{"compound": "Sb3Ga3N5As", "space_group": "P3m1, No. 156", "system": "(0001) biaxial strain, ε = -0.5%", "method": "r2SCAN+D3(BJ)", "volume [Å³/atom]": 17.3}